Simulation summary

hexagonal Cd1 In1 La1 (P6₃mc) was studied in PET-MAD-S 1.6 (machine-learned potential), where its C44 equals 38.89 GPa, its Poisson's ratio (Voigt–Reuss–Hill average) equals 0.265, its polycrystalline P-wave velocity equals 3.761 km s⁻¹, its transverse wave speed c_T in a polycrystalline solid equals 2.126 km s⁻¹ and its θ_D from the mean sound velocity equals 233.1 K.
trigonal Bi1 Ir1 O6 Rb1 (P312) was studied in MACE-MPA-0 (machine-learned potential), where its C44 equals 4.97 GPa, its Poisson's ratio (Voigt–Reuss–Hill average) equals 0.346, its polycrystalline P-wave velocity equals 2.709 km s⁻¹, its transverse wave speed c_T in a polycrystalline solid equals 1.313 km s⁻¹ and its θ_D from the mean sound velocity equals 163.7 K.
Within MACE-MPA-0 (machine-learned potential), tetragonal Ga1 Ge1 K1 O4 (I-4) is found to have a C44 of 21.83 GPa, a Poisson's ratio (Voigt–Reuss–Hill average) of 0.283, a polycrystalline P-wave velocity of 4.737 km s⁻¹, a transverse wave speed c_T in a polycrystalline solid of 2.604 km s⁻¹ and a θ_D from the mean sound velocity of 336.3 K.
Within PET-OMat-S (machine-learned potential), trigonal Co2 Ni3 Ru1 (P3m1) is found to have a C44 of 90.76 GPa, a Poisson's ratio (Voigt–Reuss–Hill average) of 0.282, a polycrystalline P-wave velocity of 5.920 km s⁻¹, a transverse wave speed c_T in a polycrystalline solid of 3.260 km s⁻¹ and a θ_D from the mean sound velocity of 479.8 K.
tetragonal Cu1 Hf1 Si2 (P4/nmm) was studied in HISS, where its C44 equals 129.5 GPa, its Poisson's ratio (Voigt–Reuss–Hill average) equals 0.233, its polycrystalline P-wave velocity equals 5.761 km s⁻¹, its transverse wave speed c_T in a polycrystalline solid equals 3.400 km s⁻¹ and its θ_D from the mean sound velocity equals 454.5 K.
trigonal Al1 Co1 Cu1 (P3m1) was studied in PET-OMat-S (machine-learned potential), where its C44 equals 60.96 GPa, its Poisson's ratio (Voigt–Reuss–Hill average) equals 0.313, its polycrystalline P-wave velocity equals 5.557 km s⁻¹, its transverse wave speed c_T in a polycrystalline solid equals 2.901 km s⁻¹ and its θ_D from the mean sound velocity equals 414.6 K.
tetragonal F4 Gd3 Se2 (I4/mmm) was studied in SevenNet-0 (machine-learned potential), where its C44 equals 27.98 GPa, its Poisson's ratio (Voigt–Reuss–Hill average) equals 0.265, its polycrystalline P-wave velocity equals 3.738 km s⁻¹, its transverse wave speed c_T in a polycrystalline solid equals 2.114 km s⁻¹ and its θ_D from the mean sound velocity equals 270.3 K.
hexagonal Cu1 H3 K1 (P6₃/mmc) was studied in PET-OMat-S (machine-learned potential), where its C44 equals 9.08 GPa, its Poisson's ratio (Voigt–Reuss–Hill average) equals 0.254, its polycrystalline P-wave velocity equals 4.402 km s⁻¹, its transverse wave speed c_T in a polycrystalline solid equals 2.526 km s⁻¹ and its θ_D from the mean sound velocity equals 354.9 K.